formula & space group & functional & Hill-averaged Poisson ratio & isotropic aggregate V$_{P}$ [km/s] & shear sound speed (polycrystalline) [km/s] & Θ$_{D}$ (elastic) [K] \\
\hline
Co1 Ir1 Ru1 W1 & Pmmm, no. 47 & PBEsol & 0.251 & 6.050 & 3.490 & 488.1 \\
Sc3MgO & Pm-3m & HSE06 & 0.193 & 7.544 & 4.656 & 584.2 \\
Cu$_{3}$PSe$_{4}$ (copper selenophosphate) & P-43m, no. 215 & PBEsol & 0.351 & 4.405 & 2.108 & 259.5 \\
Hf1 Pb1 Pd1 & F-43m, no. 216 & PBEsol & 0.315 & 3.946 & 2.052 & 246.0 \\
half-Heusler LiInGe & - & PBEsol & 0.198 & 4.333 & 2.660 & 318.2 \\
Al1 Cu1 Hf2 & Pmmm, no. 47 & PBEsol & 0.324 & 4.191 & 2.140 & 276.4 \\
Mo7 Ta1 & Im-3m, no. 229 & PBEsol & 0.295 & 6.265 & 3.379 & 449.6 \\
Hf3 Mg1 N4 & Pm-3m, no. 221 & BEEF-vdW & 0.205 & 6.569 & 4.000 & 584.3 \\